First-principles data

1. triclinic La2SbO5 (space group P-1, no. 2): r²SCAN+rVV10 crystallographic density D_x 6.88 g cm⁻³, formation energy with respect to competing phases 68 meV per atom, cohesion energy 6.18 eV atom⁻¹
2. Ce2Co3Al (space group R-3m): r2SCAN meta-GGA (remark: the magnetic order is undecided) net spin moment 0.00 μB/atom